DFT results

crystal & space group & case & functional & remark & density of states within about 0.4 eV of the Fermi energy [states/eV per atom] \\
\hline
CaRhN & P4$_{2}$/mmc & - & r2SCAN meta-GGA & - & 0.390 \\
Sr$_{2}$HfAlO$_{6}$ & Fm$\bar{3}$m & V$_{\mathrm{Hf}}^{0}$, 40-atom cell & HSE06 hybrid DFT & doubtful: a missing or small moment may come from starting with too little spin, or none & 0.577 \\
L12 VCo$_{3}$ & - & - & r2SCAN meta-GGA & - & 0.790 \\
Zr$_{2}$TiSe$_{3}$Te$_{3}$ & Cm & Bi$_{\mathrm{Se}}$ (next to 3 Zr), 1 in 9 & MS0 & - & 0.297 \\
Ti$_{3}$Ni$_{2}$Si$_{3}$ & Cmcm & V$_{\mathrm{Ni}}^{0}$, 48-atom cell & DFT-LDA & - & 0.687 \\
La2Rh4ZnGa3 & P-4m2 & - & DFT (PBEsol) & - & 0.498 \\
BaTiBi$_{3}$ & P6$_{3}$/mmc & - & r2SCAN meta-GGA & - & 0.582 \\
Sc$_{2}$C & P$\bar{3}$m1 & Ge$_{\mathrm{C}}$, 5.56% Ge & HSE06 hybrid DFT & - & 0.571 \\